Simulation summary

When a Ga atom (bonded to 4 O at 1.85 to 1.86 Å) in amorphous InGaZnO4 (defect-free, quenched sample 2) is calculated with r2SCAN with semicore states (remark: such values missed their lab check; a learned potential made the glass), the ⁷¹Ga quadrupolar coupling constant C_Q is 22.5 MHz.